PtSeS (P2_1/m, no. 11); r2SCAN and r2SCAN+rVV10; static εr 18.9
Cr3Ti4(PO4)6 (P-1, no. 2); r2SCAN+U and HSE06; static εr 8.7
PbTiO3 (P2_1/m, no. 11); DFT (r2SCAN); static εr 25.7; vs measured: PbTiO3 (perovskite, P4mm): static permittivity 200 (approximate value)
ZnInAlTe3Se (P1); r2SCAN and r2SCAN+rVV10; static εr 10.6
ZrP2O6F2 (P-3m1, no. 164); r2SCAN and r2SCAN+rVV10; static εr 7.2
La2O2(SeO4) (C2/c, no. 15); DFT (r2SCAN); static εr 14.7
In2CrTeO8 (Cmmm); r2SCAN and HSE06; static εr 15.9
Sr3AsP (P2_1/c, no. 14); r2SCAN and r2SCAN+rVV10; static εr 15.8